DFT results

RPBE gives BaHf2O6Sr in P4/mmm (+2% uniaxial deformation along [110]) an electron band mass of 0.50 m_e.